{"formula": "monoclinic SrYScTe4", "sg": "P2/m", "xc": "HSE06 hybrid DFT", "calculated minimum direct band gap [eV]": 1.08}
{"formula": "orthorhombic potassium difluorophosphate", "sg": "Pnma", "xc": "HSE06 hybrid DFT", "calculated minimum direct band gap [eV]": 7.42}